| Compound | Space group | System | Functional | Seebeck coefficient with 10²⁰ electrons per cm³ at 300 K from the bands alone [μV/K] | Conductivity mass with 10²⁰ electrons per cm³ at 300 K [mₑ] | Complexity factor with 10²⁰ electrons per cm³ at 300 K | Peak power factor with electrons at 300 K for 10 fs [μW/(cm K²)] | Peak power factor with electrons at 300 K for 10 fs along the best axis [μW/(cm K²)] | Ratio of the best axis's peak power factor with electrons at 300 K to the worst axis's at that doping |
|---|---|---|---|---|---|---|---|---|---|
| Bi2 La1 Pd2 Sc1 | R3m, #160 | temperature: 300, bands: hse06, doping: 20 | Boltzmann transport at a constant relaxation time (r2SCAN's bands fitted to HSE06's, with spin-orbit coupling) | -207 | 0.60 | 7.0 | 21.9 | 22.4 | 1.0 |